Simulation summary

[DFT (PBE)] SnNiPF (P4/mmm, tetragonal): cell volume per atom = 17.4 Å³/atom
[DFT (PBEsol)] VNiSi (F-43m, cubic), +3% biaxial strain in the (111) plane: unit-cell edge length a = 5.489 Å, density ρ = 5.540 g/cc, average nearest-neighbor distance = 2.327 Å, min. V–1NN distance = 2.328 Å, longest V bond length in the first coordination shell = 2.393 Å, lattice strain perpendicular to the (111) planes = -2.240 %